Simulation summary

PET-OMat-S (machine-learned potential) predicts that CrWB₂ [Amm2] (-1.2% biaxial strain parallel to (100)) has an atomic volume of 9.4 Å³ per atom. r²SCAN gives Hf₂SnGeO₈ [Cmmm] (-0.75% biaxial strain parallel to (010)) an effective mass of electrons of 0.38 m0.